Computed values

Task: estimate the r2SCAN result for Fe2MoAl in Fm-3m.
Answer: current spin polarisation (positive for majority spin) 0.00 %, min. plasma freq. over all directions 4.21 eV, max. eigenvalue of the ω_p tensor 4.21 eV, ρλ 12.7 10⁻¹⁶ Ω m², (ρλ)_min (best transport axis) 12.7 10⁻¹⁶ Ω m² and product of bulk resistivity and mean free path along the least favourable axis 12.7 10⁻¹⁶ Ω m²